Within DFT-r2SCAN, a Ga atom (bonded to 4 O; 2.59 Å from the defect) at interstitial H (charge -1; as a hydroxyl; nearest metals Zn at 2.2 Å, In at 2.6 Å, Ga at 2.6 Å, In at 2.7 Å and In at 2.8 Å) in non-crystalline InGaZnO$_4$ formed by cooling at 3 kelvin per picosecond (remark: not checked against measurements; a learned potential made the glass; metals trap two of the electrons, and in HSE06 such forms are almost never as stable as charge +1; includes a lasting rearrangement of the glass; without the cell's charged background, about 0.2 eV higher per unit of positive charge; with the core hole its sign may differ) is found to have an initial-state Ga 1s binding-energy shift (relative to its element's mean in the defect-free film) of -0.44 eV and an initial-state Ga 1s binding-energy shift (relative to the same atom without the defect) of 0.00 eV.